DFT results

Compound	System	Method	Remark	Result
amorphous In-Ga-O with In:Ga = 1:1	O atom (of a hydroxyl; neighbours In at 2.24 Å (which has 6 O), In at 2.28 Å (5 O), In at 2.29 Å (6 O); H at 0.976 Å; 0.98 Å from the defect) at interstitial H (charge -1; as a hydroxyl; nearest metals In at 2.6 Å, In at 2.7 Å, Ga at 2.8 Å, In at 2.8 Å and In at 3.0 Å)	r2SCAN	not checked against measurements; a learned potential made the glass; the structure isn't a minimum in HSE06; metals trap two of the electrons, and in HSE06 such forms are almost never as stable as charge +1; includes a lasting rearrangement of the glass; without the cell's charged background, about 0.2 eV higher per unit of positive charge; with the core hole its sign may differ	initial-state O 1s binding-energy shift (relative to its element's mean in the defect-free film) 0.98 eV; initial-state O 1s binding-energy shift (relative to the same atom without the defect) 1.45 eV
In2O3 (Ia-3) with La on 3.12% of the In sites (9.5×10²⁰ cm⁻³)	periodic array of neutral dopants, site beside 6 O, at the undoped r2SCAN lattice, site symmetry 2, no spin-orbit coupling	TASK on r2SCAN geometries	not checked against measurements; another form is close in energy, and other methods may prefer it	band velocity relative to the undoped band's (corrected for the array's band folding, conduction band, at the level that one electron per dopant would reach) 0.99; spectral weight kept by the unfolded band (conduction band, at the level that one electron per dopant would reach) 96 %; share of the band on La (conduction band, at the level that one electron per dopant would reach) 0.4 %; share of the band on the replaced atom before doping (conduction band, at the level that one electron per dopant would reach) 1.7 %
InGaZnO4 (amorphous, low density, 4.75 g/cm³)	O atom (neighbours Zn at 1.87 Å (which has 4 O), In at 2.04 Å (5 O), In at 2.10 Å (4 O); 2.84 Å from the defect) at interstitial H (charge -1; as H on metal; nearest metals In at 1.7 Å, Ga at 2.8 Å, Ga at 3.5 Å and Zn at 3.7 Å)	r2SCAN	such values missed their lab check; a learned potential made the glass; usually not the lowest form at this charge	quadrupole coupling C_Q of ¹⁷O 4.45 MHz; field-gradient asymmetry η 0.24
ZrO2 in the tetragonal P42/nmc structure with Sc replacing 6.25% of the cations, charge-balanced by vacancies on 1.56% of the O sites	Zr30Sc2O63 SQS supercell, one configuration, matched to the polar phase's (111) plane at +1% biaxial strain, own lowest-energy orientation	HSE06 on r2SCAN+rVV10 geometries	not checked against measurements	calculated band gap (counting any defect levels) 5.6 eV
Si-I	Ir_i, total magnetic moment 0 μB for q = +1 and 1 μB for q = 0	HSE06	the spin is unsure; such barriers missed their lab check, and real ones can be far lower	Marcus capture barrier (electron capture at charge +1) 1.16 eV; Marcus capture barrier (hole capture at charge 0) 0.08 eV
a-SiO2 with a surface OH coverage of 4.1 per nm²	reaction O-H* + Mo(NMe2)4 → O-Mo(NMe2)3* + HNMe2 (Mo(NMe2)4 = tetrakis(dimethylamido)molybdenum) at a full inhibitor layer of acetic acid (bound by AcOH + OH* → C2H3O2* + H2O; 3.4 per nm²), 1.45 nm² periodic slab model	optB88-vdW//r2SCAN+rVV10	not checked against measurements; one patch of a glass that a learned potential made; the slab has a lower form	reaction energy (from the separated reactants to the adsorbed products) -0.80 eV; reaction energy (from the separated reactants to the separated products) -0.29 eV
gas-phase ion-pair formation e⁻ + Si(NH2)(OMe) → Si(NH2)⁺ + OCH3⁻ + e⁻	-	CCSD(T)//ωB97X-D3(BJ)	not checked against measurements	thermochemical threshold energy at 0 K 9.93 eV
initial complex of SiH(CH3)3 with BH3 on the gas-phase ligand-exchange pathway to SiH2(CH3)2 + BH2CH3	in the singlet electronic state	r2SCAN-D4//ωB97X-D3(BJ)	not checked against measurements	enthalpy at 298 K relative to the separated reactants -77.1 kJ/mol
gaseous Bi(OH)2	name: dihydroxobismuth	binary-encounter-Bethe (BEB) theory on Hartree-Fock orbitals with an ωB97M-V threshold	not checked against measurements	peak total electron-impact ionization cross section 7.74 Å²; electron energy at the peak of the ionization cross section 76 eV
inward H diffusion at Rh(111)	the most weakly bound atom of an adsorbed layer of 10.6 H atoms/nm² (6 per cell), with the others left on the surface, from its most stable site up to 2.15 Å deep to that 2.15 to 4.3 Å deep, no tunneling	BEEF-vdW + harmonic transition-state theory on rescaled rev-vdW-DF2 geometries and vibrations	not checked against measurements	log10 of the rate constant in s⁻¹ (200 °C) 7.0; log10 of the rate constant in s⁻¹ (300 °C) 8.0; log10 of the rate constant in s⁻¹ (400 °C) 8.8
freestanding ZrO2 membrane with (010) faces and 6 cation layers, derived from the antipolar orthorhombic Pbca polymorph	indexed with a = 10.1 Å, b = 5.3 Å, c = 5.1 Å, coverage of 2 H2O per 51 Å² on each surface	r2SCAN+rVV10	not checked against measurements	spacing between cation layers 1 and 2 (counted from the surface, mean of both faces) 2.567 Å; spacing between cation layers 2 and 3 (counted from the surface, mean of both faces) 2.647 Å; spacing between cation layers 3 and 4 (counted from the surface, mean of both faces) 2.627 Å
the product complex of the gas-phase ligand exchange B(CH3)3 + BH3 → BH(CH3)2 + BH2CH3	singlet	ωB97X-D3(BJ)	-	B-C distance (bond that the reaction forms) 1.58 Å; B-C Mayer bond order (bond that the reaction forms) 1.20
Si46N32C26H28 model of a-SiCN:H at 21 at% H	reaction Si-C + NH3 → Si-NH2 + H-C of one molecule with one Si-C bond, at one 1.92 Å bond picked for a low transition state, with the attacked Si bonded to 1 H, 1 N and 2 C, and the leaving C to 1 H and 3 Si at angles of 97°, 112° and 133° to the bond	r2SCAN on r2SCAN+rVV10 geometries	the same calculation in r2SCAN+rVV10 missed its lab check on reaction energies; the glass is a bond-switching model; this glass's gap and easiest reactions may be those of defects	reaction energy (from the free gas and the empty glass, negative if favourable) -0.20 eV
amorphous Ga-Zn-O with Ga:Zn = 2:1	O atom (neighbours Ga at 1.84 Å (which has 3 O), Ga at 1.87 Å (4 O), Zn at 1.91 Å (4 O); 2.87 Å from the defect) at an O vacancy (charge +1; the missing O was bonded to 2 Ga and 1 Zn; nearest metals Ga at 1.7 Å, Ga at 1.8 Å, Zn at 2.2 Å, Zn at 3.0 Å and Ga at 3.0 Å)	HSE06 on r2SCAN geometries	not checked against measurements; a learned potential made the glass; this form is never the stable one in HSE06	isotropic ¹⁷O hyperfine coupling -33.0 MHz; principal ¹⁷O hyperfine value (smallest in size) -23.2 MHz; principal ¹⁷O hyperfine value (middle in size) -23.6 MHz; principal ¹⁷O hyperfine value (largest in size) -52.1 MHz
interstitial H in amorphous In2O3	mean over samples	HISS + transition-state theory with r2SCAN prefactors	a learned potential made the glass; the activation energy is too high, to judge by measurements	activation energy of the defect's diffusivity (charge +1, 100 to 400 °C) 1.31 eV
electron-attachment-induced fragmentation of vapor-phase POCl3 into POCl2⁻ and neutral Cl	-	r2SCAN-D4//ωB97X-D3(BJ)	not checked against measurements	thermochemical threshold energy at 0 K 0.10 eV